rhombohedral perovskite GaLaO$_{3}$; r²SCAN (remark: doubtful); hole mass (harmonic mean over directions): 1.301 m_e
GeP$_{2}$Si (Cm, No. 8); PBEsol+D3 (remark: doubtful: the gap is so narrow that the bands may be inverted); hole mass (harmonic mean over directions): 0.317 m_e
In$_{2}$SSe (R3m, No. 160); rev-vdW-DF2; hole mass (harmonic mean over directions): 0.174 m_e
S$_{7}$SeSn$_{4}$ (Cm, No. 8), sheet, 2L; PBE+D3; hole mass (harmonic mean over directions): 0.439 m_e
SSb$_{4}$Se$_{3}$Te$_{2}$ (Cm, No. 8); GLLB-SC; hole mass (harmonic mean over directions): 0.700 m_e
WSSe (Cm), sheet, 1 layer; LDA; hole mass (harmonic mean over directions): 0.371 m_e
O$_{12}$P$_{3}$RbSn$_{4}$ (F$\bar{4}$3c, No. 219); r²SCAN; hole mass (harmonic mean over directions): 2.450 m_e
ZnSiN$_{2}$ (zinc silicon nitride) (P3m1, No. 156); PBEsol; hole mass (harmonic mean over directions): 0.638 m_e; shear modulus (Hill average): 94.94 GPa; Young's modulus (Hill average): 243.3 GPa; elastic constant C11: 321.7 GPa; elastic constant C12: 126.7 GPa
Au$_{2}$GaInS$_{6}$ (P1, No. 1); PBE (remark: doubtful); hole mass (harmonic mean over directions): 1.147 m_e
GaInO$_{6}$Sc$_{2}$ (R3, No. 146); PBEsol (remark: doubtful); hole mass (harmonic mean over directions): 1.962 m_e
AuI (P42/ncm), sheet, 3 layers; rVV10; hole mass (harmonic mean over directions): 0.363 m_e
Sb$_{2}$Se$_{3}$ (antimony(III) selenide) (Pnma, No. 62), sheet, 2L; PBE+D3(BJ); hole mass (harmonic mean over directions): 0.793 m_e
O$_{8}$Si$_{3}$Sn (C2, No. 5); PBE+D3 (remark: doubtful); hole mass (harmonic mean over directions): 4.088 m_e
AsGa$_{3}$In$_{3}$P$_{2}$Sb$_{3}$ (Pm, No. 6); mBJ; hole mass (harmonic mean over directions): 0.141 m_e
beta-gallium(II) sulfide, sheet, 2L; r²SCAN+D3(BJ); hole mass (harmonic mean over directions): 3.106 m_e
GeHg$_{2}$O$_{4}$ (Fddd, No. 70), sheet, 2L; PBE+D3; hole mass (harmonic mean over directions): 1.606 m_e